Calculated properties

Within r2SCAN+rVV10, P4/mmm K2PdCl4(111) on Pmn21 Cu3AsS4(110) is found to have a work of separation of 0.233 J/m², a shortest distance across of 2.39 Å and an interface dipole of -0.212 eV. Within r2SCAN+rVV10, Pm-3m SmRh(110) grown on P6_3/mmc Ru(10-11), fit 4 is found to have a work of separation of 3.56 J/m², a shortest distance across of 2.51 Å and a contact potential of -1.62 eV. P6_3/mmc MnAs(10-10) grown on Pn-3m SiC2N4(110) was studied in r2SCAN+rVV10 (remark: this method failed a lab check: work of separation), where its work of separation equals 0.740 J/m². Cu(111) on WO3(001) (monoclinic tungsten trioxide structure) was studied in r2SCAN+rVV10 (remark: this method failed a lab check: a work of adhesion's change between two substrates), where its work of separation equals 0.780 J/m², its work of adhesion (at most twice the metal's surface energy) equals 0.779 J/m² and its contact angle equals 125 degrees. Within r2SCAN+rVV10, P4_2/mnm SnO2(110) grown on Ibam Ba2ZnAs2(010) is found to have a work of separation of 1.41 J/m², a shortest distance across of 2.76 Å and an interface dipole of 2.90 eV. Within r2SCAN+rVV10, R3m InGaZnO4(11-20) grown on Pnnm RuAs2(010) is found to have a work of separation of 1.07 J/m², a shortest distance across of 1.77 Å and an interface dipole of -0.581 eV. Within r2SCAN+rVV10, R-3m Ca2PI(0001) grown on Fm-3m Cs2SnCl6(110), fit 2 is found to have a work of separation of 0.110 J/m², a shortest distance across of 3.42 Å and an interface dipole of -0.233 eV. I4/mmm ZrH2(101) grown on F-43m AlAs(110) was studied in r2SCAN+rVV10 (remark: this method failed a lab check: work of separation), where its work of separation equals 1.07 J/m². Within r2SCAN+rVV10, P6_3mc GaN(10-10) grown on C2/m HgCdO2(100) is found to have a work of separation of 1.03 J/m², a shortest distance across of 1.91 Å and an interface dipole of 0.369 eV. I4/mmm Cs2HgO2(001) grown on Pnma GaO2H(100) was studied in r2SCAN+rVV10, where its work of separation equals 0.224 J/m², its shortest distance across equals 3.23 Å and its interface dipole equals -0.725 eV. Within r2SCAN+rVV10, P-62m Pt2Ge(10-11) grown on P6/mmm LaZn5(11-21) is found to have a work of separation of 3.50 J/m², a shortest distance across of 2.50 Å and a contact potential of 1.44 eV. P6_3/mmc Be(10-10) grown on P2_1/c LaVO4(001) was studied in r2SCAN+rVV10 (remark: this method failed a lab check: work of separation), where its work of separation equals 1.36 J/m². Within r2SCAN+rVV10, Fm-3m Ag(100) on Pnma IrSi(011) is found to have a work of separation of 2.30 J/m², a shortest distance across of 2.46 Å and a contact potential of -0.644 eV. Within r2SCAN+rVV10, P4/mbm Hf3Ge2(110) on Fm-3m NaBr(110) (remark: this method failed a lab check: work of separation) is found to have a work of separation of 0.910 J/m². Within r2SCAN+rVV10, P6_3/mmc WS2(0001) grown on Fd-3m Si(110), fit 2 is found to have a work of separation of 0.246 J/m², a shortest distance across of 3.04 Å and an interface dipole of -0.129 eV. Fm-3m CaS(100) grown on Pnma Sb2S3(100) was studied in r2SCAN+rVV10, where its work of separation equals 0.278 J/m², its shortest distance across equals 3.08 Å and its interface dipole equals -0.0620 eV.